DFT results

- the reaction Ru(EtCp)(dmpd)* → Ru(CH3C(CH)CHC(CH2)CH3)(EtCp)* + H* on Ru(0001), dmpd: 2,4-dimethylpentadienyl: harmonic transition-state theory on rev-vdW-DF2 (remark: this method missed its lab check on barriers; an adsorbed state has a lower form, perhaps behind a barrier) decadic logarithm of the forward rate coefficient in s⁻¹ at 200 °C 10.8, decadic logarithm of the forward rate coefficient in s⁻¹ at 300 °C 11.2, decadic logarithm of the forward rate coefficient in s⁻¹ at 400 °C 11.5
- dissociation of adsorbed HCl into adsorbed Cl and H on the Si-terminated (112) surface of tetragonal MoSi<sub>2</sub> at an initial oxygen coverage of 14.5 atoms/nm², lateral cell area: 1.24 nm²: harmonic transition-state theory on r2SCAN+rVV10//rev-vdW-DF2 (remark: the same calculation in rev-vdW-DF2 missed its lab check on clean surfaces' barriers; the surface itself rearranges; the layer has a lower arrangement that the search missed; the layer rearranges into a higher form than its reference, and a lower one may exist; may include a further rebuilding of the surface) decadic logarithm of the forward rate coefficient in s⁻¹ at 200 °C 4.7, decadic logarithm of the forward rate coefficient in s⁻¹ at 300 °C 5.8, decadic logarithm of the forward rate coefficient in s⁻¹ at 400 °C 6.6